LaRuAl (space group C2/m)
functional: OFR2
electronic density of states near the Fermi level (within about 0.2 eV): 0.624 states/eV per atom

TaPtS2Te2 (space group P2/m)
functional: rev-vdW-DF2
electronic density of states near the Fermi level (within about 0.2 eV): 0.546 states/eV per atom

SrNiGa6 (space group P4/mmm)
functional: optB88-vdW
electronic density of states near the Fermi level (within about 0.2 eV): 0.341 states/eV per atom

Ti2Ta2W2C3 (space group C2/m)
functional: rSCAN
remark: doubtful
electronic density of states near the Fermi level (within about 0.2 eV): 0.260 states/eV per atom

Ta2Nb3Te4 (space group Cm)
functional: optPBE-vdW
electronic density of states near the Fermi level (within about 0.2 eV): 0.582 states/eV per atom

MnNi3Co2 (space group Amm2)
functional: PBEsol
electronic density of states near the Fermi level (within about 0.2 eV): 1.288 states/eV per atom
spin polarisation in the vicinity of the Fermi level: -11.93 %
max. atomic spin moment m_s: 1.950 μ_B

TiFeIr6 (space group P-6m2)
functional: rev-vdW-DF2
remark: not the ground state
electronic density of states near the Fermi level (within about 0.2 eV): 0.817 states/eV per atom
spin polarisation in the vicinity of the Fermi level: 30.74 %
max. atomic spin moment m_s: 2.166 μ_B

TiMo5 (space group Cmmm), keeping the HfMo5 lattice
functional: PBEsol
electronic density of states near the Fermi level (within about 0.2 eV): 0.488 states/eV per atom
arithmetic mean of the Voigt and Reuss shear moduli: 96.26 GPa
polycrystalline Young's modulus (Hill): 250.0 GPa
isotropic Poisson ratio (VRH): 0.299
longitudinal sound velocity v_l (polycrystalline): 6.058 km s⁻¹
aggregate shear-wave velocity V_S: 3.246 km s⁻¹